According to HSE06, a Li substitutional on Al in cubic InAl₃P₄ (P4̄3m) (alloy with ordered site occupancies) has a d_NN(Li–P) at q = +4 of 2.52 Å, a Li off-site displacement, q = +4 of 2.45 Å, a d_NN(Li–P) at q = +2 of 2.51 Å, a Li off-site displacement, q = +2 of 2.52 Å, a d_NN(Li–P) at q = 0 of 2.45 Å and a Li off-site displacement, q = 0 of 0.01 Å.

According to HSE06, a Li substitutional on Ga in zinc-blende gallium(III) phosphide has a d_NN(Li–P) at q = -1 of 2.32 Å and a Li off-site displacement, q = -1 of 0.08 Å.